Calculated properties

Crystal  Space group  System  Method  Result
Sc3RhCu2Al3  P-62m  -  PBEsol+DMFT  largest lasting magnetic moment of any d shell in the paramagnetic regime 0.035 μB; largest equal-time local magnetic moment of any d shell 1.098 μB; quasiparticle mass renormalization 1.007
RbMoTeO6  P312  -  PBEsol+DMFT  largest lasting magnetic moment of any d shell in the paramagnetic regime 0.394 μB; largest equal-time local magnetic moment of any d shell 1.597 μB; quasiparticle mass renormalization 1.673
TiS2Br2  C2/m  -  PBEsol+DMFT  largest lasting magnetic moment of any d shell in the paramagnetic regime 0.000 μB; largest equal-time local magnetic moment of any d shell 1.418 μB
Co2Ni9As  P4/mmm  (001) plane strained biaxially by -0.8%  PBEsol+DMFT  largest lasting magnetic moment of any d shell in the paramagnetic regime 1.367 μB; largest equal-time local magnetic moment of any d shell 1.778 μB; quasiparticle mass renormalization 2.730
PrPd2In  Fm-3m  same cell size and shape as PrAg2In  PBEsol+DMFT  largest lasting magnetic moment of any d shell in the paramagnetic regime 0.009 μB; largest equal-time local magnetic moment of any d shell 0.716 μB; quasiparticle mass renormalization 1.010
ScTi4In5  P4/mmm  -  PBEsol+DMFT  largest lasting magnetic moment of any d shell in the paramagnetic regime 0.410 μB; largest equal-time local magnetic moment of any d shell 1.686 μB; quasiparticle mass renormalization 1.312
ZrCo2Sb2  P-3m1  -  PBEsol+DMFT  largest lasting magnetic moment of any d shell in the paramagnetic regime 0.190 μB; largest equal-time local magnetic moment of any d shell 1.393 μB; quasiparticle mass renormalization 1.354
MgCoZn4O6  P3  -  PBEsol+DMFT  largest lasting magnetic moment of any d shell in the paramagnetic regime 2.858 μB; largest equal-time local magnetic moment of any d shell 2.882 μB
Ba2Ni3O5  Immm  same cell size and shape as Ba2Cu3O5  PBEsol+DMFT  largest lasting magnetic moment of any d shell in the paramagnetic regime 1.879 μB; largest equal-time local magnetic moment of any d shell 1.913 μB
CrFCl2  Immm  (001)-plane biaxial strain: +2%, cell clamped out of plane  PBEsol+DMFT  largest lasting magnetic moment of any d shell in the paramagnetic regime 3.018 μB; largest equal-time local magnetic moment of any d shell 3.151 μB
FePdPt2Ni4  P-4m2  -  PBEsol+DMFT  largest lasting magnetic moment of any d shell in the paramagnetic regime 2.683 μB; largest equal-time local magnetic moment of any d shell 2.879 μB
VSn4S4Se6  P3m1  -  PBEsol+DMFT  largest lasting magnetic moment of any d shell in the paramagnetic regime 1.430 μB; largest equal-time local magnetic moment of any d shell 2.103 μB; quasiparticle mass renormalization 2.591
Mn2Fe5Ni  Imm2  -  PBEsol+DMFT  largest lasting magnetic moment of any d shell in the paramagnetic regime 0.938 μB; largest equal-time local magnetic moment of any d shell 2.037 μB; quasiparticle mass renormalization 1.740
Ta5Nb3  P4/mmm  -  PBEsol+DMFT  largest lasting magnetic moment of any d shell in the paramagnetic regime 0.162 μB; largest equal-time local magnetic moment of any d shell 1.736 μB; quasiparticle mass renormalization 1.048
NaCrTe2  P-3m1  -  PBEsol+DMFT  largest lasting magnetic moment of any d shell in the paramagnetic regime 3.338 μB; largest equal-time local magnetic moment of any d shell 3.540 μB
CsMnOsO6  P-31m  -  PBEsol+DMFT  largest lasting magnetic moment of any d shell in the paramagnetic regime 1.824 μB; largest equal-time local magnetic moment of any d shell 2.441 μB
Mn2Ga5  P4/mbm  -  PBEsol+DMFT  largest lasting magnetic moment of any d shell in the paramagnetic regime 2.214 μB; largest equal-time local magnetic moment of any d shell 2.782 μB
WCo2Ni  I-4m2  -  PBEsol+DMFT  largest lasting magnetic moment of any d shell in the paramagnetic regime 0.411 μB; largest equal-time local magnetic moment of any d shell 1.489 μB; quasiparticle mass renormalization 1.588
D022 VPt3  I4/mmm  uniaxially strained by -2% along [001]  PBEsol+DMFT  largest lasting magnetic moment of any d shell in the paramagnetic regime 0.623 μB; largest equal-time local magnetic moment of any d shell 1.964 μB; quasiparticle mass renormalization 1.358
Ir2CoPdSi2  P3m1  (0001) plane strained biaxially by -1%  PBEsol+DMFT  largest lasting magnetic moment of any d shell in the paramagnetic regime 1.130 μB; largest equal-time local magnetic moment of any d shell 1.649 μB; quasiparticle mass renormalization 2.099
Ti2CoAl3  P63/mmc  -  PBEsol+DMFT  largest lasting magnetic moment of any d shell in the paramagnetic regime 0.408 μB; largest equal-time local magnetic moment of any d shell 1.671 μB; quasiparticle mass renormalization 1.373
TiTa2NiSi4  Pm  -  PBEsol+DMFT  largest lasting magnetic moment of any d shell in the paramagnetic regime 0.059 μB; largest equal-time local magnetic moment of any d shell 1.616 μB; quasiparticle mass renormalization 1.066
CdRuGa  Cmcm  -  PBEsol+DMFT  largest lasting magnetic moment of any d shell in the paramagnetic regime 0.086 μB; largest equal-time local magnetic moment of any d shell 1.421 μB; quasiparticle mass renormalization 1.164
Co3Ni2  P4/mmm  -  PBEsol+DMFT  largest lasting magnetic moment of any d shell in the paramagnetic regime 1.134 μB; largest equal-time local magnetic moment of any d shell 1.706 μB; quasiparticle mass renormalization 2.571